PBEsol on HSE06 geometries gives a nearest-neighbor C(O)–Y(Al) pair in α-alumina (charge +1, spin 1/2, about C1 symmetry, nucleus: O with 3 Al at 1.83 to 2.12 Å and 1 Y at 2.22 Å, 2.57 Å from the atom with the most spin) (remark: a lower, rearranged state exists) a ¹⁷O hyperfine coupling (A_xx + A_yy + A_zz)/3 of -13.1 MHz, an anisotropic ¹⁷O hyperfine coupling constant b (A∥ = a + 2b) of -7.99 MHz, a ¹⁷O nuclear quadrupole coupling e²Qq/h of 2.57 MHz and a N↑ − N↓ in the atom's Voronoi cell of 0.052 electrons.
r²SCAN on HSE06 geometries predicts that Br(O) in monoclinic hafnium oxide (charge +2, spin 1/2, on the O site with 3 Hf at a mean 2.08 Å, about C1 symmetry, nucleus: O with 3 Hf at 2.12 to 2.30 Å and 1 Br at 2.34 Å, with the most spin) (remark: this charge is never the stable one; in a test radical the isotropic part was over 25% off the all-electron value) has a ¹⁷O hyperfine coupling (A_xx + A_yy + A_zz)/3 of -78.1 MHz and an anisotropic ¹⁷O hyperfine coupling constant b (A∥ = a + 2b) of -83.9 MHz.
PBEsol on HSE06 geometries predicts that a nearest-neighbor F(O)–Sr(Zr) pair in m-zirconia (charge 0, spin 1/2, on the O site with 3 Zr at a mean 2.09 Å, about C1 symmetry, nucleus: O with 2 Zr at 2.05 to 2.12 Å, 1 O at 2.09 Å and 1 Sr at 2.38 Å, with the most spin) (remark: this charge is never the stable one) has a ¹⁷O hyperfine coupling (A_xx + A_yy + A_zz)/3 of -37.2 MHz, an anisotropic ¹⁷O hyperfine coupling constant b (A∥ = a + 2b) of -75.7 MHz, a ¹⁷O nuclear quadrupole coupling e²Qq/h of -7.24 MHz and a N↑ − N↓ in the atom's Voronoi cell of 0.483 electrons.
DD-PBE0 on HSE06 geometries predicts that a nearest-neighbor W(Hf)–Hᵢ pair in ordered Hf₀.₅Zr₀.₅O₂ (Pc) (polar orthorhombic phase, Hf and Zr in alternate (001) planes, charge 0, spin 1/2, about C1 symmetry, nucleus: O with 1 W at 2.12 Å, 2 Zr at 2.16 to 2.30 Å and 1 Hf at 2.26 Å, 2.12 Å from the atom with the most spin) has a ¹⁷O hyperfine coupling (A_xx + A_yy + A_zz)/3 of 1.43 MHz, an anisotropic ¹⁷O hyperfine coupling constant b (A∥ = a + 2b) of -4.31 MHz and a N↑ − N↓ in the atom's Voronoi cell of 0.036 electrons.